r2SCAN+rVV10 shifted to the HSE06 gap gives RbBiZnS3 [P21/m] a long-wavelength refractive index of 2.43, an electronic contribution to the dielectric constant of 5.90, a refractive index at a wavelength of 589 nm of 2.61, an optical birefringence (λ → ∞) of 0.240, a birefringence Δn at 589 nm of 0.329 and an Abbe's number of 9.6.

r2SCAN+rVV10 shifted to the HSE06 gap predicts that Rb₂MgNpS₄ [P2/m] has a long-wavelength refractive index of 2.14, an electronic contribution to the dielectric constant of 4.56, a refractive index at a wavelength of 589 nm of 2.23, an optical birefringence (λ → ∞) of 0.140, a birefringence Δn at 589 nm of 0.178 and an Abbe's number of 15.